Simulation summary

According to MS1, the (100) face of Hf4AlP (I422, tetragonal) (9.8 Å film) has a density of states within about 0.2 eV of the Fermi level of 0.622 states/eV per atom.
At the BEEF-vdW level, the Sn_In defect (site 1 of 2) in In2Al4P5As (P3m1, trigonal) (12.5% Sn) (remark: doubtful: the moment doesn't fit the electron count, so bands are partly filled on this k-mesh) shows a net spin moment of the cell of 0.556 μB and a largest spin moment on one atom of 0.083 μB.